Simulation summary

| Crystal | Space group | Case | Method | Remark | Result |
|---|---|---|---|---|---|
| La₃Mg₄Sc | P4/mmm | - | HSEsol | - | volume per atom 29 Å³/atom |
| TaZnAl₂ | I4/mmm | - | HSE06 hybrid DFT | without LO-TO splitting | top zone-centre optical mode 347 cm⁻¹ |
| ordered In₂.₅Al₀.₅N₂Sb | P3m1 | - | DFT (PBEsol) | - | calculated VBM–CBM gap 0.0 eV |
| VMoPt₈ | P4/m | - | r2SCAN meta-GGA | - | volume per atom 15 Å³/atom |
| Sr₂RuS₄ | I4/mmm | pressure: 2 GPa | HSE06 hybrid DFT | - | density of states within about 0.2 eV of the Fermi energy 0.251 states/eV per atom |
| CrNi3 | I4/mmm | - | HSE06 hybrid DFT | - | calculated VBM–CBM gap 0.0 eV |
| Nb₂Ru₅Al | Pmmm | - | DFT (PBEsol) | - | density of states within about 0.2 eV of the Fermi energy 0.891 states/eV per atom |
| Cd₇BeS₆Se₂ | P3m1 | (11-20) plane strained biaxially by +2%, remaining dimensions unchanged | DFT (PBEsol) | - | orientationally averaged effective hole mass (harmonic average) 0.376 mₑ; avg. in-plane stress (+ = tension) 2.608 GPa |